DFT results

r²SCAN+rVV10 with HSE06 band edges gives Mg3Sb2(0001) on cubic C(111) a valence offset (film less substrate) of 0.34 eV and a conduction offset (film less substrate) of -4.45 eV.
a dielectric-dependent hybrid with spin–orbit coupling predicts that a β-Ga1.25Al0.75O3/β-Al0.25In0.25Ga1.5O3 heterostructure, (010) orientation, at the in-plane lattice constant of β-Al0.25In0.25Ga1.5O3 (remark: this method failed a lab check: barrier for holes) has a hole barrier from the first layer into the second of 0.009 eV.
r²SCAN with HSE06 band edges gives a ScAs contact to AlGaSb2(001) (remark: this method failed a lab check: a barrier's change between two contacts on one III–V crystal; this method failed a lab check: a barrier's change between two nitrides or other such compounds on Si or Ge) an electron barrier of 0.29 eV and a hole barrier of 0.55 eV.
r²SCAN with HSE06 band edges predicts that Pt3W on amorphous Al2O3 (remark: a learned potential made the glass; doubtful) has a hole barrier of 3.259 eV.
r²SCAN+rVV10 with HSE06 band edges predicts that NaScO2(10-14) on Zn2V2O7(021) has a valence offset (film less substrate) of 1.25 eV and a conduction offset (film less substrate) of 3.58 eV.
r²SCAN+rVV10 predicts that I41/amd YSi2(001) on P-3m1 Sc2C(0001) has a work of separation of 2.97 J/m², a shortest distance across of 2.68 Å and a contact potential of 0.34 eV.
r²SCAN+rVV10 gives the Ag(001)–C(0001) (graphite structure) interface a spacing of 3.19 Å.
r²SCAN+rVV10 gives the Ga(010)–VC(001) (rock salt structure) interface a work of separation of 1.46 J/m², a work of adhesion (at most twice the metal's surface energy) of 1.46 J/m², a contact angle of 84 degrees and a spacing of 2.11 Å.
r²SCAN+rVV10 with HSE06 band edges gives R-3m AgScO2(01-12) on F-43m ZnS(110) a valence offset (film less substrate) of -0.20 eV and a conduction offset (film less substrate) of -0.09 eV.
r²SCAN+rVV10 with HSE06 band edges gives CuAl2(101) on top of hexagonal ZnS(10-10) [4H polytype] (remark: this method failed a lab check: a barrier's change between two metals on one substrate) an electron barrier of 1.49 eV and a hole barrier of 1.95 eV.
r²SCAN gives a ScNi5 contact to BeTe(001) an interface energy of 0.18 J/m².
r²SCAN+rVV10 gives the NiSi2(111)–single-layer ZrS2 interface a unrelaxed work of separation of 1.037 J/m², a spacing of 2.333 Å, a work function of the contact of 4.519 eV and a change of vacuum level on adding the sheet of 0.781 eV.
r²SCAN gives the crystalline IrNi–a-ZrO2 interface, interfacial oxygen 7 nm⁻² (remark: a learned potential made the glass) a work function of the parted electrode of 6.283 eV and a unrelaxed work of separation of 1.979 J/m².
r²SCAN+rVV10 gives Pbcn FeAl3Si2(001) on I-4 ZnAl2Te4(100) (remark: this method failed a lab check: work of separation) a work of separation of 1.10 J/m².
r²SCAN+rVV10 predicts that Mg(10-10) deposited on CuBS2(101) (remark: this method failed a lab check: work of separation) has a work of separation of 1.34 J/m².
r²SCAN+rVV10 gives t-ZrO2(100) deposited on CdTe(110) a work of separation of 0.68 J/m², a shortest distance across of 2.23 Å and an interface dipole of -0.99 eV.
r²SCAN+rVV10 with HSE06 band edges predicts that SrAg5(0001) on top of NiSi3P4(101) (remark: this method failed a lab check: a barrier's change between two metals on one substrate) has an electron barrier of 0.62 eV and a hole barrier of 0.30 eV.
r²SCAN+rVV10 predicts that hexagonal BN(0001) deposited on ThNiSn(110) has a work of separation of 0.43 J/m², a shortest distance across of 3.24 Å and an interface dipole of -0.81 eV.
r²SCAN+rVV10 gives NdS(100) deposited on GeSe(001) a shortest distance across of 2.90 Å and an interface dipole of -1.82 eV.
r²SCAN predicts that the largely disordered CrTl–a-Al2O3 interface, interfacial oxygen 7 nm⁻² (remark: a learned potential made the glass) has a work function of the parted electrode of 3.947 eV.
r²SCAN+rVV10 with HSE06 band edges predicts that ZrPtGe(001) on top of KAgO(110) (remark: this method failed a lab check: a barrier's change between two metals on one substrate) has an electron barrier of 0.46 eV and a hole barrier of 2.50 eV.
r²SCAN predicts that a LaSi contact to InP(001) has an interface energy of -0.94 J/m².
r²SCAN with HSE06 band edges gives a VGe2 contact to BP(001) (remark: this method failed its lab check) an electron barrier of 0.91 eV and a hole barrier of 1.04 eV.
r²SCAN+rVV10 with HSE06 band edges gives Fe3Al2Si3(001) on rhombohedral InSe(0001) a valence offset (film less substrate) of 0.81 eV and a conduction offset (film less substrate) of 0.69 eV.
r²SCAN with HSE06 band edges predicts that a TiIr contact to Si(111) (remark: this method failed its lab check) has an electron barrier of 0.19 eV and a hole barrier of 0.93 eV.
r²SCAN+rVV10 predicts that the RuAl(110)–BaSO4(001) (baryte structure) interface (remark: this method failed its lab check) has a work of separation of 0.52 J/m², a work of adhesion (at most twice the metal's surface energy) of 0.52 J/m² and a contact angle of 144 degrees.
r²SCAN gives the a-TaO2.14N0.24–InAlAs2 interface (remark: a learned potential made the glass; this method failed its lab check) an insulator density of 7.272 g/cm³ and an insulator's optical permittivity of 4.329.
r²SCAN with HSE06 band edges predicts that Gd on BeTe(110) (remark: this method failed a lab check: a barrier's change between two contacts on one III–V crystal; this method failed a lab check: a barrier's change between two nitrides or other such compounds on Si or Ge; 4f levels left out) has an electron barrier of 0.85 eV and a hole barrier of 1.55 eV.
r²SCAN+rVV10 predicts that LaOF(101) deposited on single-layer InSe (remark: an idealized interface; this method failed its lab check) has an inverse interface capacitance with relaxed ions of 4.7 m²/F and an added equivalent oxide thickness with relaxed ions of 1.6 Å.
r²SCAN+rVV10 with HSE06 band edges gives TmN(100) on GaSb(110) (remark: 4f levels left out) a valence offset (film less substrate) of -1.21 eV and a conduction offset (film less substrate) of -0.88 eV.
r²SCAN+rVV10 gives cubic ZrO2(111) deposited on CoSi2(111) (remark: this method missed its lab check) a static permittivity of the film's bulk crystal along the normal of 37.8 and an electronic permittivity of the film's bulk crystal along the normal of 5.33.
HSE06 with spin–orbit coupling gives a MgTe0.25Se0.75/ZnTe heterostructure, (001) orientation, at the in-plane lattice constant of ZnTe an electron barrier from the first layer into the second of 0.256 eV, a hole barrier from the first layer into the second of -1.195 eV, a calculated first layer's gap of 2.929 eV and a calculated second layer's gap of 1.989 eV.